DFT results

At the r2SCAN+rVV10 level, an m-Hf0.5Zr0.5O2 (001) slab in vacuum (P21/c, 6 cation layers) (Hf/Zr alternating plane by plane, εxx = εyy = -1.5%, unpassivated) (remark: not checked against measurements; the k-mesh can miss a band edge) shows an E_vac − E_VBM at the surface with the higher E_vac of 7.48 eV, an ionization energy of the surface with the lower vacuum level of 7.36 eV, a χ (face with higher E_vac) of 3.56 eV, an E_vac − E_CBM on the side where the vacuum level is lower of 3.45 eV and a calculated band gap Eg (counting any surface states) of 3.91 eV.
At the r2SCAN+rVV10 level, a free-standing (101) film of 12 cation layers cut from polar orthorhombic (Pca21) HfO2 (polar axis c, 1×2 cell, with 1 × (O²⁻ added on the positive face and O²⁻ taken off on the negative face) per 73 Å² cell) (remark: not checked against measurements; the k-mesh can miss a band edge) shows an ionisation energy of the positively polarised face of 6.84 eV, an ionization potential of the negatively polarized surface of 6.01 eV, a χ (P⁺ surface) of 2.87 eV, an electron affinity of the negative polar surface of 2.04 eV and a calculated band gap Eg (counting any surface states) of 3.97 eV.